First-principles data

When tetragonal Ni₃Sb (P4̄m2, tetragonal) is calculated with r2SCAN, the D_calc is 8.53 g/cm³, the energy above the convex hull of competing phases is 121 meV/atom, the atomisation energy per atom is 4.13 eV per atom and the electronic density of states at the Fermi level N(EF) is 0.70 per eV per atom.

We ran r2SCAN+U on pyrochlore Pt₂In₂O₇ and found that its D_calc is 9.74 g/cm³ and its energy above the convex hull of competing phases is -113 meV/atom.

When NdWN3 (R3c) is calculated with MS2, the D_calc is 9.87 g/cm³.

When Mn4PbGe (P4/nmm) is calculated with r2SCAN, the D_calc is 7.80 g/cm³, the atomisation energy per atom is 3.24 eV per atom and the electronic density of states at the Fermi level N(EF) is 0.738 per eV per atom.

When Bi12Hf9Te16 (P-3) is calculated with r2SCAN+rVV10, the D_calc is 8.47 g/cm³, the energy above the convex hull of competing phases is 35 meV/atom, the atomisation energy per atom is 4.15 eV per atom and the electronic density of states at the Fermi level N(EF) is 0.25 per eV per atom.

We ran r2SCAN on TlSi17Sb (P3m1) and found that its D_calc is 3.20 g/cm³, its energy above the convex hull of competing phases is 50 meV/atom and its atomisation energy per atom is 4.37 eV per atom.

When rhombohedral Sc₄VC₄Br (R3̄m, rhombohedral) is calculated with r2SCAN, the D_calc is 4.43 g/cm³, the energy above the convex hull of competing phases is 122 meV/atom, the atomisation energy per atom is 6.03 eV per atom and the electronic density of states at the Fermi level N(EF) is 0.17 per eV per atom.

We ran r2SCAN+rVV10 on trigonal AlGeSe (P3̄m1, trigonal) and found that its D_calc is 4.09 g/cm³, its energy above the convex hull of competing phases is 12 meV/atom and its atomisation energy per atom is 4.08 eV per atom.

When monoclinic Sr₂₄MoSi₇O₈ (Pm, monoclinic) is calculated with r2SCAN+rVV10, the D_calc is 4.07 g/cm³, the energy above the convex hull of competing phases is 91 meV/atom and the atomisation energy per atom is 4.13 eV per atom.

We ran r2SCAN on trigonal CuHf₂CS₂ (P3m1, trigonal) and found that its D_calc is 8.76 g/cm³, its energy above the convex hull of competing phases is 56 meV/atom, its atomisation energy per atom is 6.26 eV per atom and its electronic density of states at the Fermi level N(EF) is 0.18 per eV per atom.

We ran r2SCAN on trigonal HfAl₄C₄ (P3̄m1, trigonal) and found that its D_calc is 5.28 g/cm³, its energy above the convex hull of competing phases is 15 meV/atom and its atomisation energy per atom is 6.09 eV per atom.

When Na2Zn7Sn2As8 (Pm) is calculated with r2SCAN+rVV10, the D_calc is 5.27 g/cm³, the energy above the convex hull of competing phases is 55 meV/atom and the atomisation energy per atom is 2.67 eV per atom.

We ran r2SCAN on cubic LiMnPtSn (F4̄3m, cubic) and found that its D_calc is 9.77 g/cm³, its energy above the convex hull of competing phases is -39 meV/atom, its atomisation energy per atom is 4.04 eV per atom and its electronic density of states at the Fermi level N(EF) is 0.24 per eV per atom.

When tetragonal Sr₄Bi₂Se (I4̄2d, tetragonal) is calculated with r2SCAN, the D_calc is 5.68 g/cm³, the energy above the convex hull of competing phases is 33 meV/atom and the atomisation energy per atom is 3.48 eV per atom.

When Hf2NbN3 (Cmcm) is calculated with r2SCAN, the D_calc is 11.99 g/cm³, the energy above the convex hull of competing phases is 58 meV/atom, the atomisation energy per atom is 7.29 eV per atom and the electronic density of states at the Fermi level N(EF) is 0.29 per eV per atom.

When rhombohedral AcSi₃ (R3̄m, rhombohedral) is calculated with r2SCAN, the D_calc is 5.99 g/cm³, the energy above the convex hull of competing phases is 236 meV/atom, the atomisation energy per atom is 4.60 eV per atom and the electronic density of states at the Fermi level N(EF) is 0.44 per eV per atom.